RPBE ΔSCF on r2SCAN+rVV10 geometries predicts that a Br atom (bonded to Ti, and to Rh of the surface) of intact adsorbed TiBr4 on uncovered (111) face of rhodium (coverage 1.01 per nm²) (remark: not checked against measurements; partly dissociated, with a bond stretched by over 18%) has a ΔBE(Br 3d5/2) vs. Br bonded to Ti in TiBr4(g) (adsorbate-free surface work function Φ added) of -2.12 eV.
optB86b-vdW on r2SCAN geometries gives vacancy-mediated yttrium diffusion in Ta2N (P-31m) (on Ta's site, paired with a vacancy of Ta) (remark: not checked against measurements) a solute–vacancy binding energy (positive = attractive) of 0.08 eV.